First-principles data

crystal  symmetry  case  functional  remark  result
NiCo2TiSi2  #31  (100) surface plane, 7.2 Å thick  DFT-HSE06  -  DOS within ~0.2 eV of E_F 0.281 states/eV per atom
Zn3Pt  #139  (100) surface plane, 5.6 Å thick  DFT-HSE06  doubtful  DOS within ~0.2 eV of E_F 0.253 states/eV per atom
AgAuZr6  #139  (100) surface plane, 9.0 Å thick  DFT-PBEsol  -  DOS within ~0.2 eV of E_F 1.296 states/eV per atom
Pt6Fe7  #166  (10-11) surface plane, 12.2 Å thick  BEEF-vdW  -  DOS within ~0.2 eV of E_F 0.737 states/eV per atom; spin polarisation near the Fermi level -54.38 %; max. atomic spin moment m_s 3.081 μB
CuRuCaSi2  #119  -  DFT (LDA)  -  DOS within ~0.2 eV of E_F 0.554 states/eV per atom
RhZn2Al6  P-62m  (10-10) surface, 18.4 Å film  DFT-HSE06  -  DOS within ~0.2 eV of E_F 0.286 states/eV per atom
InZr5  #65  (010) surface plane, 20.4 Å thick  vdW-DF3-opt2  -  DOS within ~0.2 eV of E_F 1.374 states/eV per atom
Cu2Al  -  (001) film, about 11 Å thick, with Sn for the outermost Al  OFR2  -  DOS within ~0.2 eV of E_F 0.324 states/eV per atom
TcSr2O4  -  (001)-cut slab, thickness ≈ 13 Å  DFT-PBEsol  -  DOS within ~0.2 eV of E_F 0.334 states/eV per atom
Pd2Bi  P-62m  (10-10) surface, 13.3 Å film  DFT-HSE06  -  DOS within ~0.2 eV of E_F 0.372 states/eV per atom
CuLaMg  #189  (10-10) surface plane, 6.6 Å thick  DFT-r2SCAN  -  DOS within ~0.2 eV of E_F 0.774 states/eV per atom
In3Sc2  #83  -  DFT-PBEsol  -  DOS within ~0.2 eV of E_F 0.717 states/eV per atom
ZnRh5  #123  (101) surface plane, 5.2 Å thick  DFT (LDA)  -  DOS within ~0.2 eV of E_F 1.665 states/eV per atom
SnTe3  #123  (110) surface plane, 12.6 Å thick  DFT-PBEsol  doubtful  DOS within ~0.2 eV of E_F 0.420 states/eV per atom
1T-PtSe2  #164  -  LDA+SOC  -  DOS within ~0.2 eV of E_F 0.290 states/eV per atom; average Fermi velocity 4.342 10⁵ m/s
Ni8N  #225  (111) surface plane, 12.3 Å thick  optPBE-vdW  -  DOS within ~0.2 eV of E_F 1.502 states/eV per atom; spin polarisation near the Fermi level -43.62 %; max. atomic spin moment m_s 0.673 μB
Sc2Y3  #166  -  DFT (LDA)  -  DOS within ~0.2 eV of E_F 1.663 states/eV per atom
Ni2AsSe2  #194  isolated sheet, 4-layer slab  DFT (LDA)  -  DOS within ~0.2 eV of E_F 0.568 states/eV per atom
Ru2LaB2  -  (010)-cut slab, approx. thickness 9 Å, Y instead of the outermost La  DFT-r2SCAN  -  DOS within ~0.2 eV of E_F 0.556 states/eV per atom
InCu2Ba  #166  -  DFT (LDA)  -  DOS within ~0.2 eV of E_F 0.583 states/eV per atom; average Fermi velocity 5.190 10⁵ m/s
YScGe2  Pmc21  (010) surface, 5.6 Å film  DFT-r2SCAN  -  DOS within ~0.2 eV of E_F 0.906 states/eV per atom
Ta7Se12  #12  isolated sheet, 1L nanosheet  rev-vdW-DF2  -  DOS within ~0.2 eV of E_F 0.489 states/eV per atom
In2Te  #164  (0001) surface plane, 16.6 Å thick  r2SCAN+SOC  -  DOS within ~0.2 eV of E_F 0.348 states/eV per atom
Cu8Ag  #148  (10-11) surface plane, 11.3 Å thick  DFT-r2SCAN  -  DOS within ~0.2 eV of E_F 0.294 states/eV per atom